Simulation summary

Q: What does r2SCAN molecular dynamics give for the recoil ejection of AlCl from the surface of (111)-oriented aluminum with 14.5 × 10¹⁴ chlorine atoms/cm² added to its bare surface (kick along the outward normal to the group fragment of 1 Al and 1 Cl as a whole with ligands that it shared with its neighbours, which has 8 Al-Al and 1 Cl-Al bonds to the surface and whose Al lies 5.68 Å below the highest atom, 0.83 nm² cell at 0 K, one trajectory after a recoil of 11.31 eV, the departing fragment being the kicked atoms with any ligands that hung on them, less any that have broken away)?
A: The normal kinetic energy of the departing fragment at 377.68 fs is 0.46 eV, the normal kinetic energy of the departing fragment at 420.14 fs is 0.47 eV and the normal kinetic energy of the departing fragment at 470.41 fs is 0.32 eV.